r²SCAN run on tetragonal MgLa2Ni2 [P4/mbm, #127], +2% equibiaxial strain in (001) (remark: doubtful) finished: DOS within ~0.2 eV of E_F = 0.795 states/eV per atom
PET-OMat-S (machine-learned potential) run on tetragonal ordered InP0.5Sb0.5 [P-4m2, #115] finished: incompressibility = 46 GPa
PET-MAD-S 1.6+D3(BJ) (machine-learned potential) run on In3GaPAs3 [Pm], +2.4% biaxial strain in the (100) plane, other dimensions held finished: elastic strain energy = 11.81 meV atom⁻¹, average in-plane stress (tensile positive) = 2.916 GPa
GGA-PBEsol run on α-lithium aluminum oxide [R-3m, #166], -1.2% equibiaxial strain in (0001) (remark: without LO-TO splitting) finished: highest phonon wavenumber at q = 0 (without LO–TO splitting) = 729 1/cm
GGA-PBEsol run on scheelite-type potassium perruthenate, +1.5% equibiaxial strain in (110) finished: net magnetization = 0.17 μB per atom
GGA-PBEsol run on orthorhombic TiMoAl2 [Pmmm, #47] finished: DOS within ~0.2 eV of E_F = 0.562 states/eV per atom, average electron speed at the Fermi level = 3.972 10⁵ m/s
LDA run on LiAg2H6 [P321], -1.5% biaxial strain in the (10-10) plane finished: DOS within ~0.2 eV of E_F = 0.110 states/eV per atom, elastic strain energy = 1.163 meV atom⁻¹, average in-plane stress (tensile positive) = -1.518 GPa
PET-OMAD-S+D3(BJ) (machine-learned potential) run on monoclinic ordered Mg0.5Zn0.5WO4 [P2, #3], +2.4% strain applied along the [001] axis finished: elastic strain energy = 3.918 meV atom⁻¹, uniaxial stress (tension positive) = 4.895 GPa